First-principles data

According to DFT-PBEsol, Ir3S2Te4 in C2/m, monoclinic has a heat of formation of -0.33 eV/atom.

At the DFT-HSE06 level, Mg3V2O8 in R-3m shows a heat of formation of -2.67 eV/atom.

At the DFT-HSE06 level, InCuAu3 in P21/c, monoclinic (remark: doubtful: it includes the strain energy of another functional's geometry) shows a heat of formation of -0.13 eV/atom.

According to DFT-HSE06, Sn2Ir2Ca in P4/nmm, tetragonal (remark: doubtful: it includes the strain energy of another functional's geometry) has a heat of formation of -0.52 eV/atom.

At the HSE06+D3(BJ) level, ordered InTe0.25Se0.5S0.25 in Pm, monoclinic (remark: doubtful: it includes the strain energy of another functional's geometry) shows a heat of formation of -0.54 eV/atom.

At the PET-OMAD-S+D3(BJ) (machine-learned potential) level, Al2SrS2Se2 in Cccm, orthorhombic shows a heat of formation of -1.40 eV/atom.

At the DFT-r2SCAN level, Ti8C3P2N3 in P-3m1, trigonal shows a heat of formation of -1.42 eV/atom.

According to DFT-HSE06, Ag8SbP2 in C2/m, monoclinic (remark: doubtful: it includes the strain energy of another functional's geometry) has a heat of formation of 0.10 eV/atom.